## Nb₂Ag (space group Fmmm, no. 69)
r²SCAN results
E_f: 0.09 eV/atom

## Co₂TeSeBr₂ (space group Pmm2, no. 25)
r²SCAN+rVV10 results
E_f: -0.31 eV/atom

## AcWN₃ (space group R3c, no. 161)
r²SCAN results
E_f: -1.20 eV/atom

## LaNi₅As₂ (space group Immm, no. 71)
r²SCAN results
E_f: -0.49 eV/atom

## LiAgMgF₄ (space group Imma, no. 74)
r²SCAN results
E_f: -2.81 eV/atom

## C₁₃H₁₈N₄O₂S (space group P1̄, no. 2)
r²SCAN+rVV10 results
E_f: -0.14 eV/atom

## BaMg₆Cd₂ (space group P4/mmm, no. 123)
r²SCAN results
E_f: -0.14 eV/atom

## ferric orthophosphate (space group C222₁, no. 20)
r²SCAN+U results
E_f: -2.17 eV/atom
observed: FePO4 (phase not stated): formation enthalpy = -1297.5 kJ/mol (298 K)

## MnRh₄ZnGa₂ (space group P4/mmm, no. 123)
r²SCAN results
E_f: -0.68 eV/atom

## K₄MnMo₃O₁₂ (space group P1̄, no. 2)
r²SCAN+U results
E_f: -2.17 eV/atom

## MgV₂O₂F₆ (space group P1, no. 1)
r²SCAN+U results
E_f: -3.04 eV/atom

## La₅RuTe₂ (space group Pbam, no. 55)
r²SCAN+rVV10 results
E_f: -1.05 eV/atom

## RbPtBi (space group C2/m, no. 12)
r²SCAN+rVV10 results
E_f: -0.37 eV/atom

## Ni2MnS6 (space group C2/m)
r²SCAN+rVV10 results
E_f: -0.48 eV/atom

## SmTbO₂Br₂ (space group P4mm, no. 99)
r²SCAN+rVV10 results
E_f: -3.27 eV/atom

## Hf₆FeAl₂ (space group P6̄2m, no. 189)
r²SCAN results
E_f: -0.26 eV/atom